Crystal  Case  Functional  Remark  Eth (thermochemical, 0 K) [eV]
gas-phase dissociative ionization e⁻ + nPrCOOH → CH2C(O)OH⁺ (rearranged) + C2H5 + 2 e⁻  parent molecule: butyric acid  CCSD(T)//ωB97X-D3(BJ)  -  11.78
gas-phase dissociative electron attachment e⁻ + Mo(NtBu)2(NH2)2 → Mo(NtBu)2(NH2)⁻ + NH2  -  PBE0-D3(BJ)//ωB97X-D3(BJ)  not checked against measurements  2.58
gas-phase dissociative electron attachment e⁻ + TaCl4(OPh) → TaCl3(OPh)⁻ + Cl  -  ωB97M-V//ωB97X-D3(BJ)  not checked against measurements; far from the other functionals; spin-contaminated  1.94
reaction BF(OH)(g) + e⁻ → BF(g) + OH⁺(g) + 2e⁻  -  ωB97M-V//ωB97X-D3(BJ)  not checked against measurements  16.89
e + SnCl3(NC4H8) → NC4H8 + SnCl3+ + 2e (dissociative ionization, gas phase)  ligand: pyrrolidino  PBE0-D3(BJ)//ωB97X-D3(BJ)  not checked against measurements  11.00
gas-phase negative ion formation via e⁻ + SbO2Cl → SbOCl + O⁻  -  B2GP-PLYP-D3(BJ)//ωB97X-D3(BJ)  not checked against measurements  0.77
gas-phase ion-pair formation e⁻ + HfCl(NMe2) → HfCl⁺ + NMe2⁻ + e⁻  -  r2SCAN-D4//ωB97X-D3(BJ)  not checked against measurements; the spin-orbit correction may lower a closed shell slightly too much  10.50
Cl-loss channel forming CoCl(C2H4)⁻ in DEA to gaseous CoCl2(C2H4)  -  r2SCAN-D4//ωB97X-D3(BJ)  not checked against measurements  1.89